{"compound": "ordered W0.5Mo0.5S1.25Se0.75", "system": "atomically thin sheet", "method": "GGA-PBE", "remark": "doubtful", "ionization potential [eV]": 5.44}
{"compound": "PbSc2Te4", "system": "atomically thin sheet", "method": "PW91", "ionization potential [eV]": 5.49}
{"compound": "WSeTe", "system": "atomically thin sheet, lattice parameters set to TiSeTe values", "method": "GGA-PBE", "ionization potential [eV]": 4.99}
{"compound": "ZrMo2O8", "system": "atomically thin sheet, both in-plane lattice constants changed by +1%", "method": "HSE06@PBE", "ionization potential [eV]": 9.94}